When the (110) surface of Ba4Mg3Ag (P4/mmm) (14.8 Å film) is calculated with HSE06, the theoretical energy band gap is 0.00 eV.
When IrNiCu2(110) surface (P4mm) (d_slab = 7.4 Å) is calculated with HSE12s, the theoretical energy band gap is 0.00 eV.
We ran PBEsol on a thin film exposing the (11-20) face of Mg2InN (thickness: approx. 8 Å, indexing: ordered cell, substitution: Sc for outermost In) and found that its theoretical energy band gap is 0.00 eV.
When Li2UN2(11-20) surface (P-3m1) (d_slab = 5.2 Å) is calculated with r2SCAN+SOC, the theoretical energy band gap is 0.00 eV.
When a sheet of Sb2SSeI2 (Pm) (1 layer) is calculated with HSE06+D3(BJ), the theoretical energy band gap is 1.91 eV.
We ran WC on BaMo2F8(010) surface (Immm) (d_slab = 4.2 Å) (remark: not the ground state) and found that its theoretical energy band gap is 1.04 eV.
When Ba3O2(110) surface (I41md) (d_slab = 10.9 Å) is calculated with HSE06, the theoretical energy band gap is 0.00 eV.
We ran MS-PBEl on Ta3VMn2Os2 (I4mm) and found that its theoretical energy band gap is 0.00 eV.
We ran vdW-DF-cx on RhNiCuZn (F-43m) and found that its theoretical energy band gap is 0.00 eV.
We ran HSE06 on the (11-20) surface of Pt2SnBi (P-6m2) (8.5 Å film) and found that its theoretical energy band gap is 0.00 eV.
We ran optB86b-vdW on SrMg2PtGe (I4mm) and found that its theoretical energy band gap is 0.00 eV.
We ran HSE06 on the (100) surface of Fe8Pt (I4/mmm) (4.3 Å film) and found that its theoretical energy band gap is 0.00 eV.
We ran N12-SX on RbKS(110) surface (Pnma) (d_slab = 10.6 Å) and found that its theoretical energy band gap is 2.36 eV.
We ran HSE06 on Eu2ZnIn3 (Cm) and found that its theoretical energy band gap is 0.00 eV.
When Y2CI2 (R-3m) is calculated with HSEsol, the theoretical energy band gap is 1.09 eV.
We ran HSE06 on YbFeGe(010) surface (C2/m) (d_slab = 4.1 Å) and found that its theoretical energy band gap is 0.00 eV.